Sr2MnTeO6 (space group I4/m) by PET-OMat-S (machine-learned potential) (remark: not the ground state; without LO-TO splitting) → ω_max(Γ) 664 cm⁻¹
Ta2NbN3 (space group R32), +1.6% biaxial strain in the (10-10) plane by GGA-PBEsol (remark: without LO-TO splitting) → ω_max(Γ) 570 cm⁻¹